BiInSe2Te [R3m, rhombohedral] / SevenNet-l3i5+D3(BJ) (machine-learned potential) / shear modulus (Hill average) 13.45 GPa / Young's modulus (Hill average) 36.67 GPa / elastic constant C11 63.14 GPa / elastic constant C12 40.27 GPa / elastic constant C13 35.46 GPa / elastic constant C33 55.43 GPa
Br3Cs2I3Pb2 [Cmmm, orthorhombic], (010) in-plane biaxial strain of +1.5%, no out-of-plane cell relaxation / SevenNet-0 (machine-learned potential) / energy relative to the unstrained cell 2.963 meV/atom / mean in-plane stress, positive in tension 0.638 GPa
alpha-molybdenum trioxide [Pnma, orthorhombic], +2% strain applied along the [100] axis / HSE06@PBE / computed band gap 3.30 eV; vs measured: unstrained MoO3 (Pnma): optical gap = 3.1 eV (commercial sample, approximate, optical absorption edge)
GeNiPt3Si3 [Pm, monoclinic] / PET-OMat-S (machine-learned potential) / lowest optical phonon at the zone centre (negative if imaginary) 44.02 cm⁻¹
Ba2ZrRuO6 [Fm-3m] / SevenNet-0 (machine-learned potential) / lowest optical phonon at the zone centre (negative if imaginary) 99.02 cm⁻¹
Ta2MoCo9 [R-3m], -1.6% uniaxial strain along [0001] / EAM (force field) / energy relative to the unstrained cell 2.547 meV/atom / uniaxial stress, positive in tension -4.135 GPa
PtS2 (platinum disulfide) [P-3m1, trigonal] / PBE+D3(BJ) / lowest optical phonon at the zone centre (negative if imaginary) 294.0 cm⁻¹
ZrS2 (zirconium disulfide), 2D form, uniaxial strain of +4.8% in the sheet plane, transverse to the shortest primitive vector, no Poisson relaxation / MACE-MPA-0 (machine-learned potential) (remark: without LO-TO splitting) / highest zone-center phonon frequency 299 cm-1
GaSeTeTl [P-6m2, hexagonal] / PET-OMat-S+D3(BJ) (machine-learned potential) / elastic constant C44 10.62 GPa / Poisson's ratio (Hill average) 0.263
lead-tin yellow type I (Pb2SnO4) [P42/mbc, tetragonal] / PBEsol0 / computed smallest direct gap 3.882 eV
Co5NbTa2Ti2 [P4/mmm, tetragonal], -3% isotropic strain within the (110) plane / DFT (PBE) / density of states within about 0.2 eV of the Fermi level 1.250 states/eV per atom / mean in-plane stress, positive in tension -6.658 GPa
half-Heusler PtSnTh / AM05 (remark: doubtful) / hole mass (harmonic mean over directions) 0.325 m_e
CdMgO6Pb2 [R3, rhombohedral] / DFT (PBE) / formation energy -1.26 eV/atom
NiCuAl2 [P4/mmm], -4.5% biaxial strain in the (110) plane, other dimensions held / DFT (PBE) / mean distance to the nearest neighbour 2.414 Å / shortest distance from Cu to its first shell of neighbours 2.463 Å / longest distance from Cu to its first shell of neighbours 2.853 Å
MgO3Zn2 [I-4m2, tetragonal], -1.2% isotropic strain within the (001) plane / DFT (PBEsol) / lowest optical phonon at the zone centre (negative if imaginary) 114.3 cm⁻¹
Nb2S8SnZr [P3m1, trigonal] / GFN1-xTB (tight binding) (remark: doubtful: it relaxed to a cell whose proportions differ from the given one's by over 8%) / density of states within about 0.4 eV of the Fermi level 0.723 states/eV per atom
WNbS2Se2 [P3m1] / PBE+D3(BJ) / volume 19.2 Å³/atom
RuS4W [P21/c, monoclinic], under 5 GPa / WC / density of states within about 0.4 eV of the Fermi level 0.624 states/eV per atom
Hg2SeTe [P3m1, trigonal], -1.2% strain applied along the [11-20] axis / DFT-LDA / volume 30.9 Å³/atom
w-boron nitride, under 2 GPa / DFT (PBE) / change in volume -0.530 %
tetragonal hafnium oxide / DFT (PBEsol) / lowest optical phonon at the zone centre (negative if imaginary) 101.2 cm⁻¹ / mean electronic relative permittivity 5.030; vs measured: HfO2 (phase not stated): electronic permittivity = 4 (refractive index squared)
OSnYb3 [Pm-3m, cubic] / r2SCAN+rVV10 / density of states within about 0.2 eV of the Fermi level 0.603 states/eV per atom / shear modulus (Hill average) 55.57 GPa / Young's modulus (Hill average) 133.1 GPa / elastic constant C11 146.9 GPa / elastic constant C12 36.41 GPa / elastic constant C44 55.78 GPa
HgZnSTe [P3m1] / Stillinger-Weber (force field) / lowest optical phonon at the zone centre (negative if imaginary) 39.24 cm⁻¹
AlAs4Ga3 [Pmm2, orthorhombic] / DFT (PBEsol) / lowest optical phonon at the zone centre (negative if imaginary) 71.20 cm⁻¹